First-principles data

crystal	symmetry	theory	density [g cm⁻³]	formation energy with respect to competing phases [meV/atom]	E_coh per atom [eV atom⁻¹]
BaLa2Th(BO3)4	P-1	r²SCAN	5.52	36	7.02
orthorhombic KGeNbO5	Pnma	r2SCAN+rVV10	4.40	77	5.66